Computed values

amorphous-phase Hf2Si2O5N2, reaction Si-O + H2O → Si-OH + H-O of one molecule with one Si-O bond, at the bond with the most stable TS found by r2SCAN+rVV10 (remark: barely checked against measurements; a learned potential made the glass; probably about 0.2 eV too low, to judge by coupled cluster on molecules; the search is unsure in glasses with a metal; the attacked bond doesn't fully break; includes the molecule's move from another atom, where it may react more easily) => energy barrier relative to the most stable pre-reaction complex at the bond 0.68 eV
an N vacancy near the interface of Si3N4 on Si(001), 0.2 Å into the amorphous Si3N4 from interface 2, at a site bonded to 3 Si by hybrid DFT (HSE06) (remark: one site in one model) => net spin polarization N↑ − N↓ in charge state +1 0.00 μ_B, nearest Si–Si spacing across the vacancy for q = +1 2.41 Å
5-atom Ni cluster on clean beta-phase Mo2N(001), most stable cluster geometry obtained, surface reaction not included by r2SCAN+rVV10 (remark: this method missed its lab check; the slab's magnetism may be an artefact; the flat form isn't level) => island binding energy per atom with respect to well-separated adatoms (> 0 if bound) 0.18 eV, energy to remove one atom from the cluster as an isolated adatom 0.07 eV, ΔE per atom relative to bulk metal 0.62 eV, per-atom atomization energy of the supported cluster, to free atoms and the bare surface 4.23 eV
CH2F2/c-TaN(100), clean surface, distorted, non-dissociative adsorption, θ = 0.65 nm⁻² by r2SCAN+rVV10 (remark: the thin slab distorts; the surface is metastable, as it has a lower form) => slab deformation energy 0.02 eV, deformation energy of the adsorbate 0.02 eV, interaction energy of adsorbate and substrate frozen in their adsorbed geometries -0.66 eV, change in nonlocal dispersion energy on adsorption -0.26 eV, change in zero-point energy upon adsorption 0.04 eV, highest harmonic wavenumber of the adsorbate 3170 cm-1
Ru(0001) with 8.9 F per nm² on its terrace, etch step *RuF4 + *F → RuF5(g) (the Ru is an adatom, and takes F from the terrace), 1.01 nm² cell by rev-vdW-DF2//r2SCAN+rVV10 (remark: not checked against measurements; the open-shell product is less sure) => overall reaction energy to the desorbed products 3.06 eV, E_des of the gaseous product 3.22 eV
3C-SiC in F-43m, Cu on Si's site, neutral, 3 unpaired electrons by DFT (PBEsol) (remark: from a small supercell, whose images affect the defect strongly) => separation between the copper atom and each of its 4 nearest carbon atoms 1.99 Å, spring constant along the Cu–C axis for each of the 4 nearest C atoms 4.9 eV/Å²
N/Mo(100) with 10.1 N atoms nm⁻² adsorbed on the originally clean surface, 0.79 nm² surface cell by r2SCAN+rVV10 (remark: a rebuilt layer, which a real surface needn't reach; r2SCAN+rVV10's magnetism here may be an artefact) => average Bader charge, before surface modification, on surface Mo atoms that receive 1 added N 0.05 e, avg. Bader partial charge, surface Mo carrying 1 added N, after modification 0.34 e, d_bb(Mo–Mo), mean over intact back bonds, before modification, surface Mo bonded to 1 added N 2.695 Å, mean d(Mo–Mo) of intact back bonds, post-modification, surface Mo with 1 added N 2.774 Å
2H-aluminum nitride, silicon-on-nitrogen substitution (Si_{N}), total magnetization (μB): 1 for q = 0, 0 for q = -1 by DFT (r2SCAN) => ΔQ (0/-1) 1.41 amu^½ Å, maximum atomic displacement between charge states 0 and -1 0.13 Å